Within r²SCAN+rVV10, the point defect Fe_Mn in tetragonal Zr₂VMnGe₂ (P4̄m2, tetragonal) (1 in every 4 substituted) (remark: doubtful: it includes the strain energy of another functional's geometry) is found to have a substitution energy of 0.59 eV.
The point defect Si_Sb in triclinic La₃SbO₃ (P1̄, triclinic) (1 in every 4 substituted) was studied in r²SCAN+D3(BJ) (remark: doubtful), where its substitution energy equals 2.19 eV.